{"compound": "Ba2ThO4", "space_group": "No. 55", "method": "DFT-PBEsol", "E_form [eV per atom]": -3.20}
{"compound": "Li4Lu5Po8Te2", "space_group": "No. 164", "method": "r²SCAN+rVV10", "E_form [eV per atom]": -1.16}
{"compound": "LuNi4Sn", "space_group": "No. 216", "method": "DFT-PBE", "E_form [eV per atom]": -0.39}
{"compound": "Ba2AuGe", "space_group": "No. 51", "method": "DFT-PBE", "E_form [eV per atom]": -0.64}
{"compound": "PaC", "space_group": "No. 63", "method": "r²SCAN+rVV10", "E_form [eV per atom]": -0.26}
{"compound": "Ca3La8N9H2", "space_group": "No. 12", "method": "r²SCAN+rVV10", "E_form [eV per atom]": -1.38}
{"compound": "CsRaBaPt", "space_group": "No. 156", "method": "r²SCAN+rVV10", "E_form [eV per atom]": -0.44}
{"compound": "β-Zr", "space_group": "Im-3m", "system": "no spin", "method": "DFT-r2SCAN", "E_form [eV per atom]": 0.13}
{"compound": "TiMoN2", "space_group": "P63/mmc", "method": "DFT-r2SCAN", "E_form [eV per atom]": -1.04}
{"compound": "Li6TlSbO6", "space_group": "No. 166", "method": "DFT-r2SCAN", "E_form [eV per atom]": -1.88}
{"compound": "Sr2PtAu", "space_group": "Fm-3m", "method": "DFT-r2SCAN", "E_form [eV per atom]": -0.80}
{"compound": "ThIr4B4", "space_group": "No. 86", "method": "DFT-r2SCAN", "E_form [eV per atom]": -0.63}
{"compound": "PbMo6Se8 Chevrel phase", "method": "r²SCAN+rVV10", "E_form [eV per atom]": -0.61}
{"compound": "Ta2NbCl7", "space_group": "I4/m", "method": "r²SCAN+rVV10", "E_form [eV per atom]": -1.50}
{"compound": "BaLuCu4", "space_group": "No. 191", "method": "DFT-r2SCAN", "E_form [eV per atom]": -0.13}
{"compound": "B2PN", "space_group": "P3m1", "method": "DFT-r2SCAN", "E_form [eV per atom]": -0.29}